DFT results

α-quartz SiO₂(101̄0) with 7.6 vicinal silanols per nm², etch step (*O)3Si(OH) + HF(g) + H2O(g) → (*O)2SiF(OH) + *OH + H2O(g) (HF breaking the Si-O back bond, with H2O as the proton's relay), 1.31 nm² surface cell by HSE06-D3(BJ)//r²SCAN+rVV10 with a ωB97M-V cluster correction (remark: r2SCAN+rVV10 missed its lab check on barriers; a higher saddle may lie on the way) -> ΔE‡ relative to the adsorbed reactants 2.02 eV, relative TS energy (separated reactants = 0) 0.75 eV, reverse activation energy relative to the adsorbed products 0.90 eV